First-principles data

- hexagonal OZr3 in P6322, #182, Nb-on-Zr substitution (Nb_Zr), 1 in 18: r2SCAN+SOC (remark: doubtful: it includes the strain energy of another functional's geometry) substitution energy 0.78 eV
- wurtzite-stannite Cu2HgGeS4 in Pmn21, Bi substituting for Ge, 1 in 4: HSE06 (remark: doubtful: it includes the strain energy of another functional's geometry) substitution energy 2.05 eV
- In3S4 in I41/amd, V substituting for In (6-fold site), 1 in 12: SevenNet-l3i5 (machine-learned potential) (remark: doubtful) substitution energy -0.75 eV
- cubic Cu3MoTe4 in P-43m, #215, I-on-Te substitution (I_Te), 1 in 16: PET-MAD-S 1.6 (machine-learned potential) substitution energy 0.49 eV
- orthorhombic Co5LaP3 in Cmcm, #63, As-on-P substitution (As_P) (6-fold site), 1 in 12: r2SCAN substitution energy 0.80 eV
- LaScNiS3 in P21/m, P substituting for S (4-fold site), 1 in 12: r2SCAN substitution energy 0.92 eV
- rhombohedral C5Cr2Ta2Ti in R3m, #160, Nb-on-Ti substitution (Nb_Ti), 1 in 4: r2SCAN (remark: not the ground state) substitution energy 0.65 eV
- tetragonal BaMg6Sn2 in P4/mmm, #123, Ag-on-Mg substitution (Ag_Mg) (14-fold site), 1 in 24: r2SCAN substitution energy -0.15 eV
- monoclinic CuS2SeY4 in P2/m, #10, Te-on-Se substitution (Te_Se), 1 in 4: HSE06 substitution energy 1.24 eV
- hexagonal Nb5Si3 in P63/mcm, #193, K-on-Nb substitution (K_Nb) (8-fold site), 1 in 20: r2SCAN+SOC substitution energy 6.45 eV
- tetragonal Se2Zr in P4/nmm, #129, Sb-on-Se substitution (Sb_Se) (8-fold site), 1 in 16: N12 (remark: doubtful: it relaxed to a cell whose proportions differ from the given one's by over 8%) substitution energy 1.25 eV
- orthorhombic FeNi5 in Amm2, #38, Au-on-Fe substitution (Au_Fe), 1 in 6: PET-OMat-S (machine-learned potential) substitution energy 0.88 eV
- cubic ordered RbMg0.5Cd0.5F3 in Fm-3m, #225, Hg-on-Cd substitution (Hg_Cd), 1 in 4: HSE06 substitution energy 2.59 eV
- tetragonal AgTa8 in I4/mmm, #139, Li-on-Ag substitution (Li_Ag), 1 in 5: r2SCAN substitution energy 0.69 eV
- orthorhombic As4Cd2Ge in Pnma, #62, Pb-on-Ge substitution (Pb_Ge), 1 in 4: PET-MAD-S 1.6 (machine-learned potential) substitution energy 0.63 eV
- hexagonal Ba3NaO9Ru2 in P63/mmc, #194, Sb-on-Ru substitution (Sb_Ru), 1 in 4: PBEsol (remark: not the ground state) substitution energy -1.45 eV
- LaCuO3 in R-3c, Cl substituting for O, 1 in 24: r2SCAN+D3(BJ)-ATM (remark: doubtful) substitution energy 2.14 eV
- orthorhombic HfSiW in Pnma, #62, Ge-on-Si substitution (Ge_Si), 1 in 8: HSE06 substitution energy 0.53 eV
- rhombohedral ordered In0.375Ga0.5Al0.125N in R3m, #160, Pb-on-In substitution (Pb_In) (site 2 of 3), 1 in 9: r2SCAN substitution energy 2.46 eV
- BaSi2 in P6/mmm, K substituting for Ba, 1 in 12: HSE06 substitution energy 1.55 eV
- Bi5S3SbTe6, Se-on-Te substitution (Se_Te) (site 2 of 6) in a sheet, 1 in 12: MS0 (remark: doubtful: it includes the strain energy of another functional's geometry) substitution energy -0.32 eV
- tetragonal CaCo4Ge4La in P4/mmm, #123, Zr-on-La substitution (Zr_La), 1 in 4: rMS-RPBEl (remark: doubtful: it includes the strain energy of another functional's geometry) substitution energy 0.61 eV
- tetragonal InTeZr in P4/nmm, #129, Se-on-Te substitution (Se_Te), 1 in 8: PBEsol substitution energy -0.37 eV
- orthorhombic AuMgPdPt in Pmmm, #47, Pb-on-Mg substitution (Pb_Mg), 1 in 8: r2SCAN substitution energy 1.34 eV
- monoclinic Cu2GePd6 in C2/m, #12, As-on-Ge substitution (As_Ge), 1 in 4: PBEsol substitution energy 0.61 eV
- Ag2Bi2O2SSe in P4mm, P substituting for Se, 1 in 4: r2SCAN+rVV10 (remark: doubtful: it includes the strain energy of another functional's geometry) substitution energy 1.88 eV
- orthorhombic Ge2N8Si3Zr in Imm2, #44, C-on-N substitution (C_N) (next to 1 Ge and 3 Si), 1 in 16: LDA (remark: doubtful: it includes the strain energy of another functional's geometry) substitution energy 3.83 eV
- tetragonal AgLa4Zn3 in P4/mmm, #123, Y-on-La substitution (Y_La) (next to 4 Ag, 6 La and 4 Zn), 1 in 16: PBEsol substitution energy -0.18 eV
- Au5Sn in R32, Sb substituting for Au (next to 9 Au and 3 Sn), 1 in 20: r2SCAN (remark: doubtful: it relaxed to a cell whose proportions differ from the given one's by over 8%) substitution energy 0.58 eV
- monoclinic Ba2Se4Si in P21/m, #11, Sn-on-Si substitution (Sn_Si), 1 in 4: HSE06 substitution energy 0.86 eV
- orthorhombic AuPd8Zn2 in Immm, #71, Al-on-Zn substitution (Al_Zn), 1 in 6: PBEsol substitution energy -1.53 eV
- Sn2Ge2Se3Te in Pm, Bi substituting for Se (site 4 of 6), 1 in 12: r2SCAN+rVV10 substitution energy 1.89 eV